Computed values

* Nb3TaC2N2 [Pmm2, #25]: DFT (PBE) (remark: doubtful: the k-mesh, or the interpolation on it, may be too coarse) near-Fermi-level density of states (DOS, window half-width ≈ 0.2 eV) 0.457 states/eV per atom